DFT results

Compound, Space group, System, Functional, Remark, Result
CsOs12Si10As2, P4/mmm, -, DFT (r2SCAN), -, average surface energy γ_avg of the Wulff particle 0.68 J/m^2; percentage area of the main crystallographic form in the equilibrium habit 74 %; flatness of the minimum-surface-energy crystal shape 5.66; degree of elongation of the equilibrium particle shape 1; sphericity of the equilibrium crystal shape 0.58; ΔE_f (5 nm particle) -0.163 eV atom⁻¹
Ti2VC3, P63/mmc, -, DFT (r2SCAN), -, V/N 9.7 Å3/atom
Ba5Zr4O12, I4/mmm, -, DFT (r2SCAN), -, crystal density 6.07 g/cm^3; energy relative to competing phases 55 meV/atom; E_coh 6.56 eV atom⁻¹; density of states at the Fermi energy 0.06 per eV per atom
Ni7Ga16SeS32, C2/m, -, r2SCAN+rVV10, -, shear modulus 26 GPa; elastic modulus 64 GPa
AgInI2, I4/mcm, hydrogen in an interstitial position, "the study of a defect (r2SCAN+rVV10, against HSE06's band edges)", -, defect formation energy at mid-gap under the most favorable growth conditions 1.97 eV; formation energy of interstitial H⁺ with the Fermi level at the valence band maximum 1.48 eV
Cs2PdSb2, Cmcm, -, "the study of doping limits (r2SCAN+rVV10, against HSE06's band edges)", -, CBM energy minus n-type Fermi-level pinning energy -0.76 eV
TbP5O14, P21/c, -, DFT (r2SCAN), -, shear modulus 41 GPa; elastic modulus 101 GPa
BaIn2SiSe2S4, P31, -, HSE06+D3, -, calculated direct gap E_g^dir 3.01 eV; bandgap calculated with spin–orbit coupling (SOC) 2.99 eV; crystal density 4.52 g/cm^3; energy relative to competing phases 34 meV/atom
Tl4Sr3O5, P21/m, -, an optimally tuned hybrid (PBE-based), -, tuned short-range Hartree–Fock exchange fraction 19.7 %; spread of the Wannier function used for tuning 3.60 Å²
SrMoN2, P63/mmc, (11-22) facet, DFT (r2SCAN), -, work function Φ 1.89 eV
GeSi38BC39As, P1, -, DD-r2SCANH with spin-orbit coupling, -, calculated E_gap 3.28 eV
Be2PN3, Cc, -, DFT (r2SCAN), -, shear modulus 196 GPa; elastic modulus 458 GPa
RbTaTeO6, P2/c, -, hybrid DFT (HSE06), -, calculated E_gap 4.17 eV
Fe2Cu, Fmmm, -, DFT (r2SCAN), the magnetic order is undecided, magnetic moment per atom 0.00 μB/atom
CdZn(NH2)F3, Pmn21, -, hybrid DFT (HSE06), -, V/N 13.2 Å3/atom
CaMnO3, Pnma, (010) surface, DFT (r2SCAN), may be polar, γ_surf 1.43 J/m^2
BaCuInS3, Cmcm, -, DFT (r2SCAN), -, shear modulus 26 GPa; elastic modulus 68 GPa
La4IrIn6Ga6, Im-3m, -, DFT (r2SCAN), -, magnetic moment per atom 0.00 μB/atom
Ga4AlN5, Cmc21, -, r2SCAN+rVV10, -, crystal density 5.62 g/cm^3; energy relative to competing phases 2 meV/atom; E_coh 4.89 eV atom⁻¹
PtSbSe2S2, P3m1, (0001) facet, r2SCAN+rVV10, -, γ_surf 0.18 J/m^2
Cu3In2, P-3m1, -, DFT (r2SCAN), -, shear modulus 32 GPa; elastic modulus 88 GPa
Te7O6F30, P-1, -, G0W0 with spin-orbit coupling, -, calculated E_gap 6.47 eV
LiSr2Mg2ScN4, P21, -, DFT (r2SCAN), -, E_f -1.02 eV atom⁻¹
LuTa4Re3Os2, R-3m, (10-11) surface, DFT (r2SCAN), -, γ_surf 3.27 J/m^2